DFT results

(110)-oriented molybdenum with 1.2 × 10¹⁴ sulfur atoms/cm² added to its bare surface, recoil ejection of MoS from the surface, kick along the outward normal to the group MoS as a whole with ligands that it shared with its neighbours, which has 10 Mo-Mo and 3 S-Mo bonds to the surface and whose Mo lies 1.66 Å below the highest atom, 0.84 nm² cell at 0 K / r²SCAN / mean d_Mo-Mo to the surface prior to the kick: 2.89 angstrom / pre-kick mean S-Mo bond length to the surface: 2.52 angstrom / d(Mo-S) within the group, prior to the kick: 2.75 angstrom / summed Bader atomic charges of the moiety before the momentum kick: -0.71 e / Bader charge on the kicked Mo atom before the kick: 0.12 e / average QTAIM charge of the Mo atoms directly bonded to it before the impulse: 0.04 e